Simulation summary

Task: estimate the DFT (r2SCAN) result for a Cl-on-N substitution (Cl_{N}) in wurtzite InN.
Answer: Bader charge of the Cl atom in charge state +2 -0.68 e